Computed values

At the RPBE level, Hf diffusion along the Σ5 (210)[001] symmetric tilt grain boundary in fcc Rh (remark: the same calculation in r2SCAN missed its lab check; may depend on the cell's width) shows a migration barrier of the pair of substitutional Hf and a vacancy on Rh sites (along [001]) of 1.79 eV and a migration barrier of the Hf interstitial or interstitialcy (along [1-20]) of 2.01 eV.